- orthorhombic YCrO₃: PBE+U (remark: not the ground state) highest spin moment of any atom 2.914 μ_B [experimental value: ordered moment = 3 μB (orthorhombic perovskite, for Cr, neutron diffraction)]
- Mn₃P₂O₁₀ in P2₁/c: PBE+U highest spin moment of any atom 3.970 μ_B
- EuCd₂Sb₂ in P3̄m1, under 6 GPa: DFT-PBE highest spin moment of any atom 6.803 μ_B
- Gd₅Ge₂Si in Cmcm: PBE+U highest spin moment of any atom 7.060 μ_B
- VCrCl₆, sheet, in-plane εxx = εyy = +0.75%: DFT-PBE highest spin moment of any atom 2.662 μ_B
- Cu2CoVF7 in Imma: PBE+U highest spin moment of any atom 2.800 μ_B
- spinel NiIn₂O₄: HSEsol highest spin moment of any atom 1.690 μ_B
- EuCo₂Al₉ in P6/mmm, under 10 GPa: DFT-PBEsol highest spin moment of any atom 6.708 μ_B